Simulation summary

According to r²SCAN, Ta segregated at the Σ5 (210)[001] symmetric tilt grain boundary in fcc Rh (Rh-site substitution, d = 1.8 Å from the GB plane, GB area per solute 0.81 nm²) (remark: this method missed its lab check) has a solute binding energy relative to a substitutional site in bulk Rh, negative if bound of -0.04 eV.
At the transition-state theory on r2SCAN+rVV10 level, the reaction Cl* + BuSH → SBu* + HCl (BuSH = butanethiol) on chlorinated (-111) surface of monoclinic HfO2 with terminal and bridging Cl coverages of 2.3 and 6.9 nm⁻², respectively (cell footprint 1.31 nm², gas pressure set to 10 Pa) (remark: not checked against measurements; includes the strain of a crowded layer) shows an Arrhenius activation energy for desorption of the gaseous product at 250 °C of 0.30 eV, a base-10 logarithm of the Arrhenius A factor for release of the gaseous product from the surface, in s⁻¹, at 250 °C of 14.7 and a decadic logarithm of the rate constant for release of the gaseous product from the surface in s⁻¹ at 250 °C of 11.9.
According to r²SCAN, Au on Mg's site in MgO (Fm-3m) (in its lowest form at each charge) (remark: the spin is unsure; the supercell may bias an open shell's anisotropy; not checked against measurements) has a strain derivative of the defect formation energy, dE_f/dε, for biaxial tension in the (001) plane, q = +1, EF at the VBM of -116 meV/% and a dE_f/dε (uniaxial stress ∥ [110], tensile ε > 0, q = +1, EF = E_VBM) of -55 meV/%.
At the GGA-PBEsol level, the band of the O-H stretch of OH bonded to two Al (one mode per cell) at the reacting site after the step O-H* + SiH3(NSi2H6) → O-SiH3* + disilazane on hydroxylated α-Al2O3(0001) surface with 15.3 bridging OH groups per nm² (cell covering 1.4 square nanometres) (remark: not checked against measurements; the product may have lower forms; rough, from few k-points) shows an integrated IR absorption intensity per cell, summed over both in-plane polarisations of 140 km/mol.
At the B2GP-PLYP-D3(BJ)//ωB97X-D3(BJ) level, gaseous AsHCl2 (name: dichloroarsine) shows an ionisation energy (vertical) of 10.35 eV.
At the HSE06 (relaxed in HSE06) level, F on O's site in amorphous In-Ga oxide (In:Ga = 2:1) (at an O site originally bonded to Ga at 1.92 Å, Ga at 1.93 Å, In at 2.12 Å, In at 2.17 Å, Fermi level at the conduction band minimum, against ½F2 and ½O2) (remark: a learned potential made the glass; not checked against measurements; one site in one model) shows a defect formation energy E^f[X^q] for q = +1 of -0.72 eV.
At the r2SCAN+rVV10 level, a (001) superlattice of perovskite SrTiO3 and CaHfO3 (1 and 1 cation planes in turn, stress-free, space group Pc, pseudocubic axes a ≤ b) (remark: not checked against measurements; omits the quantum motion that keeps real SrTiO3 non-polar) shows an average polar displacement of Ti along a of 0.110 angstrom, a mean Ti polar displacement ⟨ub⟩ of 0.110 angstrom and an average Ti polar off-centering along c of 0.074 angstrom.
According to r²SCAN, Ti in place of Ni at the Σ = 9 (221) symmetric tilt grain boundary (tilt axis [1-10]) in CsCl-type NiAl (solute on the most highly compressed Ni site, 0.74 nm² of boundary per solute atom) (remark: not checked against measurements) has a solute segregation energy, referenced to a substitutional site in bulk NiAl (negative values favour segregation) of -0.64 eV.
According to r2SCAN+rVV10, the band of the scissor of CH2 bonded to C and Si (one mode per cell) at the reacting site after the step O-H* + Si(nPr)Cl3 → O-Si(nPr)Cl2* + HCl on amorphous SiO2 with 4.1 OH per nm² (1.5 nm² cell) (remark: such values missed their lab check in r2SCAN+rVV10; one small patch, and a learned potential made the glass; the product may have lower forms) has a wave number (harmonic) of 1419 cm⁻¹ and a harmonic wavenumber after deuteration (H → D) of 1051 cm⁻¹.
At the HSE06-D3//r2SCAN+rVV10 level, NH3 on the pristine bixbyite Y2O3 (111) surface (intact molecule, surface coverage 0.52 nm^-2) shows a binding energy to the surface (negative if bound) of -0.99 eV.
According to r²SCAN, an O atom (bonded to 2 In and 1 Ga; 3.90 Å from the defect) (the higher in shift of 2 such) at interstitial H (charge -1; as H on metal; nearest metals Ga at 1.5 Å, In at 3.0 Å, Ga at 3.2 Å, Ga at 3.4 Å and Ga at 3.5 Å) in amorphous InGaZnO4 of low density (4.75 g/cm³) (remark: not checked against measurements; a learned potential made the glass; usually not the lowest form at this charge; without the cell's charged background, about 0.2 eV higher per unit of positive charge; with the core hole its sign may differ) has an initial-state O 1s binding energy relative to the average for oxygen in the defect-free film of -0.48 eV and an initial-state contribution to the O 1s binding energy shift, referenced to the same atom with no defect present of -0.04 eV.
According to LAK on r2SCAN geometries, a Ga atom (neighbours O at 1.90, 1.94, 1.95, 1.97, 1.99 and 2.21 Å; nearest metal Ga at 2.94 Å; 4.88 Å from the defect) at an O vacancy (charge +1; the missing O was bonded to 3 Ga; nearest metals Ga at 1.9 Å, Ga at 2.0 Å, Ga at 2.2 Å, Ga at 3.1 Å and Ga at 3.3 Å) in amorphous Ga2O3 (remark: not checked against measurements; a learned potential made the glass; the isotropic part lacks core polarization; this form is never the stable one in HSE06) has a Fermi contact term of the ⁶⁹Ga nucleus of 49.8 MHz, a ⁶⁹Ga principal HFCC (smallest in magnitude) of 47.8 MHz, an intermediate-magnitude principal component of the gallium-69 hyperfine interaction of 48.2 MHz and a ⁶⁹Ga HFC tensor principal value of greatest magnitude of 53.5 MHz.
At the r²SCAN level, B trapped at a vacancy of Os in OsAl (Pm-3m) (remark: not checked against measurements) shows a log10 of the vacancy concentration per host atom required to trap 50% of the B at 100 °C of -11.2, a log10 of the vacancy concentration per host atom required to trap 50% of the B at 400 °C of -7.1 and a log10 of the vacancy concentration per host atom required to trap 50% of the B at 800 °C of -5.2.
At the rev-vdW-DF2 level, the reaction SiCl3N(CH3)2* → SiCl2N(CH3)2* + Cl* on Si-terminated Mo3Si(110) (remark: not checked against measurements; an adsorbed state has a lower form, perhaps behind a barrier) shows a reaction energy E_rxn, non-interacting separate adsorbates of -1.16 eV.
At the scalar-relativistic PBE0 level, an isolated pair of neutral Co and La atoms (lowest electronic state found, spin-unrestricted) (remark: unlike r2SCAN's) shows a number of excess majority-spin electrons at a distance of 0.6 Å of 2.
At the DD-PBE0 level, O-site Cl in amorphous In-Zn mixed oxide ([In]:[Zn] = 2:1) (O site originally coordinated by two Zn (1.96, 2.04 Å) and two In (2.13, 2.20 Å), Fermi level at the CBM, relative to ½Cl2 and ½O2) (remark: a learned potential made the glass; not checked against measurements; one site in one model) shows a defect formation energy E^f[X^q] for q = +1 of 1.79 eV.
At the transition-state theory on rev-vdW-DF2//r2SCAN+rVV10 level, the reaction [C5HF6O2]* + Mo(CO)6 → [C5HF6O2]Mo(CO)5* + CO at a full inhibitor layer of hexafluoroacetylacetone (enol) (bound by Hhfac → C5HO2F6* + ½ H2; 2.0 per nm²) on bare W(110) surface (cell footprint 1.48 nm², gas pressure set to 10 Pa) (remark: not checked against measurements; from a constrained structure, not a true saddle; other bonds change too; the top may be a constrained point on the way into the layer; with estimated vibrations) shows a log₁₀ of the net reaction rate per surface site (s⁻¹) at 150 °C, side reactions ignored of -8.5, a log₁₀ of the net reaction rate per surface site (s⁻¹) at 250 °C, side reactions ignored of -7.3 and a log₁₀ of the net reaction rate per surface site (s⁻¹) at 350 °C, side reactions ignored of -6.4.
According to ωB97M-V/SMD//B3LYP-D4 with 12 explicit outer waters, aqueous-phase [InF(H2O)5]2+ (octahedral, spin multiplicity 1) has a total IAO charge on the outer water molecules of 0.70 e.
According to HSE06 + Boltzmann transport with a constant mean free path, Sc2Ni2In (P4/mbm) (relaxed using the r2SCAN functional) (remark: the same calculation in r2SCAN missed its lab check; so anisotropic that a polycrystal's value can lie far from the mean) has an ordinary Hall effect (OHE) coefficient in a weak a-axis magnetic field at 295 K (negative for electrons) of -3.00 ×10⁻¹⁰ m³/C, an ordinary Hall coefficient R0 in the low-field limit (T = 295 K, H ∥ c, negative for electrons) of -33.0 ×10⁻¹⁰ m³/C and a directional mean of the ordinary Hall coefficient for ωcτ ≪ 1 at 295 K (RH < 0 for electrons) of -13.0 ×10⁻¹⁰ m³/C.
According to rev-vdW-DF2, OH on MnP-type RhSi(011), Si-terminated, in the b < a < c axis setting (remark: this method missed its lab check) has a formation energy with H2O(g) and H2(g) as reference states of -1.22 eV.
At the ωB97M-V/SMD//B3LYP-D4 level, the aqueous cleavage of the Si-N bond of Si(NH2)2F-NHSiH3 (a cluster model of silicon nitride) by H2O2 (keeping its O-O bond) (microsolvated by 3 extra waters, 1 mol/L etchant, associative route) (remark: this method missed its lab check) shows an electronic complexation energy (reactant complex minus separated reactants) of -39.5 kJ/mol, a ΔE‡_el (separated reactants → TS1, Si-O bond formation) of -20.7 kJ/mol, an electronic energy of adduct IM1 with respect to the separated reactants of -37.4 kJ/mol, an Eel(INT2, adduct) − Eel(separated reactants) of -17.5 kJ/mol, a ΔE_elec of the third TS (2 H transfers) relative to the isolated reactants of -16.0 kJ/mol and a third-intermediate (adduct) electronic energy relative to the reactants at infinite separation of -95.9 kJ/mol.
At the CCSD(T)//PBE0-D3(BJ) level, the gas-phase reaction GeH2F2 → GeHF2 + H shows an enthalpy of bond dissociation at 298 K of 358.9 kJ/mol.
According to HSE06 on r2SCAN geometries, a Zn atom (bonded to 5 O; 3.52 Å from the defect) at an O vacancy holding one H (charge +1; as H on metal; the missing O was bonded to 3 In and 1 Zn; nearest metals Zn at 1.9 Å, In at 2.1 Å, In at 2.5 Å, In at 2.6 Å and Zn at 3.5 Å) in In-Ga-Zn oxide (amorphous, 2:1:1 metal atomic ratio) (remark: such values missed their lab check; a learned potential made the glass; the sign means little, as η is near 1) has a QCC C_Q for Zn-67 of 8.0 MHz.
At the RPBE//rev-vdW-DF2 level, surface-bound CH3 on the (110) facet of molybdenum (1.12 nm² of surface per periodic cell) shows a coverage-averaged adsorption energy at 0.9/nm², per adsorbate, negative when stable of -2.04 eV, a coverage-averaged adsorption energy at 3.6/nm², per adsorbate, negative when stable of -2.05 eV, a coverage-averaged adsorption energy at 5.3/nm², per adsorbate, negative when stable of -1.94 eV, a coverage-averaged adsorption energy at 7.1/nm², per adsorbate, negative when stable of -1.78 eV, a coverage-averaged adsorption energy at 8.9/nm², per adsorbate, negative when stable of -1.56 eV and a coverage-averaged adsorption energy at 9.8/nm², per adsorbate, negative when stable of -1.41 eV.